First-principles data

Compound, System, Theory, Remark, Enthalpy change of the reaction at 298 K [eV]
reaction Rh(C2H4)2(acac)(g) + 3/2 N2H4(g) → Rh(s) + 2 C2H4(g) + 3 HCN(g) + 2 CO(g) + 5 H2(g), acac: acetylacetonate, ωB97M(2) with measured sublimation enthalpies, the same calculation in ωB97M-V missed its lab check, 4.39